With PBEsol, we obtain for S₂TeZn₃ (P3m1) (remark: doubtful: the gap is so narrow that the bands may be inverted) a hole mass (harmonic mean over directions) of 0.213 m_e.
Calculations on Al₂HfO₆Sr (Imm2) with r2SCAN (remark: doubtful: it includes the strain energy of another functional's geometry) yield a formation energy of -3.39 eV/atom.
Calculations on LuO₇ScSi₂ (C2) with PBE yield a mean electron effective mass of 2.42 m_e.
Calculations on BaGeO3 (R32) with r2SCAN+rVV10 yield a hole mass (harmonic mean over directions) of 2.018 m_e.
Calculations on Ge₆O₈Si (P6₃mc) with PBE yield a formation energy of -1.45 eV/atom.
Calculations on Cu2P2S7 (C2/m) with LDA (remark: doubtful: it includes the strain energy of another functional's geometry) yield a formation energy of -0.08 eV/atom.
Calculations on P₂Pd₃S₈ (P3̄m1) (uniaxial [11̄00] strain of +3%) with GLLB-SC yield a mean electron effective mass of 1.17 m_e.
Calculations on Ag2CuAl (P-6m2) (at 4 GPa) with rev-vdW-DF2 yield a computed band gap of 0.00 eV.
Calculations on Al₃Cu₂Ni (P4/mmm) with r2SCAN yield a volume of 12.5 Å³/atom.
With r2SCAN, we obtain for C₂NTa₃V₃ (P3) a volume of 12.2 Å³/atom.
Calculations on VHfTaS6 (P3m1) with PBE+D3(BJ) yield a net magnetic moment of 0.12 μB/atom.
Calculations on AlIn₃N₆Sc₂ (Amm2) (uniaxial [010] strain of -1.5%) with PBEsol yield a longest distance from In to its first shell of neighbours of 2.479 Å and a mean transverse strain of 0.462 %.
With LDA, we obtain for AsGa₂P (Pmn2₁) a volume of 20.8 Å³/atom.
With PBEsol, we obtain for GaAl4Sb5 (Imm2) (-2.25% biaxial strain in the (010) plane, other dimensions held) a mean distance to the nearest neighbour of 2.619 Å, a shortest distance from Al to its first shell of neighbours of 2.623 Å and a longest distance from Al to its first shell of neighbours of 2.638 Å.
Calculations on BaCoSnTe4 (I-4) with PBEsol yield a net magnetic moment of 0.42 μB/atom.
With PBE+D3(BJ), we obtain for S₄TaW (P3̄m1) (+2.4% (0001) biaxial strain, out-of-plane dimension fixed) a computed band gap of 0.00 eV.
Calculations on B11 TiAu (P4/nmm) with TPSS (remark: doubtful) yield a mean Fermi velocity of 4.228 10⁵ m/s.
Calculations on A15 AsV₃ (under biaxial strain of +1.5% in the (110) plane) with PBEsol yield a density of 7.259 g/cm³, a mean distance to the nearest neighbour of 2.409 Å, a shortest distance from As to its first shell of neighbours of 2.600 Å, a longest distance from As to its first shell of neighbours of 2.644 Å and a strain normal to the (110) plane of -1.072 %.
With LDA, we obtain for GeO₈Si₃ (P2/m) (under biaxial strain of +1% in the (001) plane) a hole mass (harmonic mean over directions) of 1.271 m_e.
With r2SCAN+D3(BJ), we obtain for GeBr4 (P21/c) (+4.5% biaxial strain in the (001) plane) an energy relative to the unstrained cell of 4.597 meV/atom and a mean in-plane stress, positive in tension of 0.457 GPa.
With PBEsol, we obtain for HfO₈Zr₃ (P4̄m2) (under biaxial strain of -2.4% in the (001) plane) a hole mass (harmonic mean over directions) of 1.131 m_e, an energy relative to the unstrained cell of 24.36 meV/atom and a mean in-plane stress, positive in tension of -14.96 GPa.
With PBE+D3, we obtain for AsAuClLi (Pmmn) (remark: doubtful: it includes the strain energy of another functional's geometry) a formation energy of -0.73 eV/atom.
With HSE06@PBE, we obtain for Al₄As₂In₃P₅ (Cm) ([001]–[010] shear strain: +3.6%) a computed smallest direct gap of 1.811 eV.
With revPBE, we obtain for CuGeSb₂Te₅ (P3m1) a density of states within about 0.2 eV of the Fermi level of 0.462 states/eV per atom.